Calculated properties

Sc3SnO(100) (space group P4/mbm, No. 127), thickness t = 6.2 Å
functional: r2SCAN
density of states within about 0.2 eV of the Fermi energy: 0.862 states/eV per atom